Computed values

crystal, space group, theory, remark, "direction-averaged κL (r2SCAN, 300 K, 50 nm grains) [W/mK]"
Y4Mg3In14Sn3N24, P3, Boltzmann equation in r2SCAN, without scattering by electrons, 4.1